DFT results

am-InGaZnO4, O atom (bonded to 2 In and 1 Ga; 3.08 Å from the defect) at interstitial H (charge -1; as a hydroxyl; nearest metals Zn at 2.4 Å, Ga at 2.6 Å, In at 2.6 Å, In at 2.9 Å and Zn at 3.2 Å); r2SCAN (remark: not checked against measurements; a learned potential made the glass; it may ionize in a larger cell; metals trap two of the electrons, and in HSE06 such forms are almost never as stable as charge +1; includes a lasting rearrangement of the glass; without the cell's charged background, about 0.2 eV higher per unit of positive charge; with the core hole its sign may differ); initial-state O 1s core-level binding energy shift relative to the O average in the defect-free film: -0.38 eV; O 1s binding energy shift without final-state effects, relative to the same atom in the absence of the defect: -0.02 eV